First-principles data

PBEsol gives ScLaPt2Al2 (P-3m1) (at 4 GPa) an average volume per atom of 18.9 Å^3/atom. r2SCAN gives Ni$_2$C (Pnnm, No. 58) an average volume per atom of 9.3 Å^3/atom.